First-principles data

| formula | space group | functional | result |
|---|---|---|---|
| Bi2Pd4Ba | I4/mcm, tetragonal | r2SCAN | enthalpy of formation -0.5 eV/atom |
| Mg2MnTa2O8 | C2/c | r²SCAN+U | elastic constant C44 80.6 GPa; elastic constant C55 58.7 GPa; elastic constant C66 53.3 GPa; elastic constant C15 13.7 GPa; elastic constant C25 2.9 GPa; elastic constant C35 23.3 GPa |
| C3H4Cl2CuN2S | P21/c | r²SCAN+rVV10 | calculated VBM–CBM gap 1.5 eV |
| Zr2As2TeSe | Imm2 | r2SCAN | elastic constant C11 157 GPa; elastic constant C12 29.8 GPa; elastic constant C13 61.0 GPa; elastic constant C22 231 GPa; elastic constant C23 52.9 GPa; elastic constant C33 166 GPa |
| LiLa(CN2)2 | P21/m | r²SCAN with spin–orbit coupling | spin splitting ΔE_VB 0.00 meV; coefficient α of the SOC-induced valence-band spin splitting 0.00 eV Å; conduction band spin-splitting energy 0.00 meV; conduction-band spin-splitting coefficient α 0.00 eV Å |
| Sn2Si2O7 | P-1, triclinic | r2SCAN | energy above the convex hull 88 meV atom⁻¹; cohesive energy 5.57 eV/atom; density ρ 4.88 g/cc; formation enthalpy with spin-orbit coupling -2.319 eV/atom |
| Pd12Te | P-1, triclinic | r2SCAN | saturation magnetic polarisation J_s 0.14 T; spin polarization at E_F -49 % |
| Tl3KCs2F6 | C2/m, monoclinic | r2SCAN | energy spacing of the two uppermost valence bands 0.00 eV |